Calculated properties

With CCSD(T)//ωB97X-D3(BJ), we obtain for the gas-phase ion-pair formation e⁻ + Ir(allyl)(CO)2 → Ir(allyl)(CO)⁻ + CO⁺ + e⁻ (remark: not checked against measurements) a 0 K thermochemical threshold energy of 15.17 eV.

Calculations on the gas-phase dissociative ionization e⁻ + Cu(nacnac)(C2H4) → Cu(C2H4) + nacnac⁺ (rearranged) + 2 e⁻ (nacnac: N,N'-dimethyl-2,4-pentanediiminato) with ωB97M-V//ωB97X-D3(BJ) (remark: not checked against measurements) yield a 0 K thermochemical threshold energy of 8.97 eV.

Calculations on the gas-phase dissociative ionization e⁻ + As(NMe2) → As + NMe2⁺ (rearranged) + 2 e⁻ with B2GP-PLYP-D3(BJ)//ωB97X-D3(BJ) (remark: not checked against measurements; a ground state's spin is unsure) yield a 0 K thermochemical threshold energy of 7.95 eV.

With ωB97M-V//ωB97X-D3(BJ), we obtain for the gas-phase dissociative electron attachment e⁻ + LaCl2(OSiMe3) → LaCl(OSiMe3) + Cl⁻ (remark: not checked against measurements) a 0 K thermochemical threshold energy of 1.79 eV.

Calculations on the gas-phase dissociative ionization e⁻ + triaz → CH3CHNNNCH(CH3)2⁺ + CH3 + 2 e⁻ (parent molecule: the neutral radical of the 1,3-diisopropyltriazenido ligand) with CCSD(T)//ωB97X-D3(BJ) (remark: not checked against measurements) yield a 0 K thermochemical threshold energy of 9.31 eV.

With B2GP-PLYP-D3(BJ)//ωB97X-D3(BJ), we obtain for the gas-phase dissociative electron attachment e⁻ + NbCl4(OtBu) → NbCl3(OtBu) + Cl⁻ (remark: not checked against measurements) a 0 K thermochemical threshold energy of -0.18 eV.

Calculations on the gas-phase dissociative ionization e⁻ + Zr(OMe)4(NCMe) → Zr(OMe)3(NCMe) + OCH3⁺ (rearranged) + 2 e⁻ (NCMe: acetonitrile) with PBE0-D3(BJ)//ωB97X-D3(BJ) (remark: not checked against measurements) yield a 0 K thermochemical threshold energy of 11.20 eV.

Calculations on the gas-phase ion-pair formation e⁻ + YCl3(OMe2) → YCl3⁻ + Me2O⁺ + e⁻ with CCSD(T)//ωB97X-D3(BJ) (remark: not checked against measurements) yield a 0 K thermochemical threshold energy of 9.86 eV.

With r2SCAN-D4//ωB97X-D3(BJ), we obtain for the gas-phase dissociative ionization e⁻ + SeH(hmds) → Se(hmds) + H⁺ + 2 e⁻ (hmds: bis(trimethylsilyl)amido) (remark: not checked against measurements) a 0 K thermochemical threshold energy of 16.33 eV.

With CCSD(T)//ωB97X-D3(BJ), we obtain for the gas-phase dissociative ionization e⁻ + Mg(OEt)2 → Mg(OEt) + OEt⁺ (rearranged) + 2 e⁻ (remark: not checked against measurements) a 0 K thermochemical threshold energy of 10.47 eV.

Calculations on the gas-phase ion-pair formation e⁻ + SiCpCl3 → SiCpCl2⁺ + Cl⁻ + e⁻ with CCSD(T)//ωB97X-D3(BJ) (remark: not checked against measurements) yield a 0 K thermochemical threshold energy of 7.75 eV.

With r2SCAN-D4//ωB97X-D3(BJ), we obtain for the gas-phase dissociative ionization e⁻ + WCl4(OiPr)2 → WCl4(OiPr)⁺ + OiPr + 2 e⁻ (remark: not checked against measurements) a 0 K thermochemical threshold energy of 10.72 eV.